K3Au2Br5 in I4/mmm
functional: rSCAN
electron effective mass: 0.32 m₀

Na2SrBe2F8 in R-3m, sheared by +2.4% between the [11-20] and [1-100] axes
functional: PBEsol
electron effective mass: 0.55 m₀